Compound & Symmetry & Theory & Result \\
\hline
Co3Ga16 & Ccce & r2SCAN & average Bader charge of Co -0.51 e; average Bader charge of Ga 0.10 e \\
Ti6AgBi & Amm2 & r2SCAN & stiffness matrix element C44 42.7 GPa; stiffness matrix element C55 25.2 GPa; stiffness matrix element C66 43.6 GPa \\
Ba2NdNbO6 & C2/m & r2SCAN & magnitude of the Nb quadrupole coupling constant 5.66 MHz; highest Nb NQR frequency 0.878 MHz \\
Ba2CeCu2Te5 & C2/m & r2SCAN+rVV10 & average volume of barium atoms by Bader partitioning 28.0 Å^3; average volume of cerium atoms by Bader partitioning 21.4 Å^3; average volume of copper atoms by Bader partitioning 16.2 Å^3; average volume of tellurium atoms by Bader partitioning 40.6 Å^3 \\
AgInGa & Pmmm & r2SCAN & reflectance trough wavelength 700 nm; reflectivity at the bottom of the spectral dip 71 % \\
LaSc2Mg9 & R-3m & r2SCAN & average volume of lanthanum atoms by Bader partitioning 30.6 Å^3; average volume of scandium atoms by Bader partitioning 19.4 Å^3; average volume of magnesium atoms by Bader partitioning 18.5 Å^3 \\
Ba4RuIr2O10 & Cmc2_1 & r2SCAN & stiffness matrix element C11 179 GPa; stiffness matrix element C12 75.0 GPa; stiffness matrix element C13 74.4 GPa; stiffness matrix element C22 192 GPa; stiffness matrix element C23 79.4 GPa; stiffness matrix element C33 153 GPa \\
AgAu2Zn8 & Immm & r2SCAN & E_f -0.11 eV per atom \\
red bronze KMo3O9 & - & r2SCAN+U shifted to the HSE06 gap & static refractive index n(0) 2.71; ε_inf 7.36; optical constant n at 589 nm 2.34; Δn(λ → ∞) 1.102; 589 nm birefringence 1.799; photon energy at which the direct absorption coefficient reaches 1 μm⁻¹ 1.12 eV \\
La2RhCuZn4 & Amm2 & r2SCAN & E_f -0.47 eV per atom \\
CaIrAl & Pbcm & r2SCAN & calculated electronic band gap Eg with SOC included 0.00 eV \\
ordered In1.5Ga0.5O3 & Ia-3 & r2SCAN & bulk elastic modulus 177 GPa \\
Rb2K3NaCl6 & C2/m & r2SCAN+rVV10 & energy above the hull (EAH) 26 meV atom⁻¹; cohesive energy 3.36 eV per atom; volumetric mass density 2.38 g/cm^3 \\
Ti4Ta2Sn3C3 & C2/c & r2SCAN & Ta–C nearest-neighbor distance 2.14 Å; Ti–C nearest-neighbor distance 2.14 Å; Ti–Sn nearest-neighbor distance 2.93 Å \\
Sr2SnRuO6 & Fm-3m & r2SCAN & mean combined spin moment of each Ru atom and the polarization it induces 1.92 Bohr magnetons \\
BaAuInAl2 & I4mm & r2SCAN & absorption cross section per particle volume (C_abs/V) for a small sphere immersed in water, 400 to 700 nm 17 μm²/μm³; absorption cross section per particle volume (C_abs/V) for a small sphere immersed in water, 700 to 1350 nm 6.0 μm²/μm³ \\